| Crystal | Symmetry | Method | Remark | Maximum zone-center phonon frequency (no LO-TO splitting) [cm^-1] |
|---|---|---|---|---|
| Mn4SSeTe2 | R3m | PET-OMat-S (machine-learned potential) | without LO-TO splitting | 268 |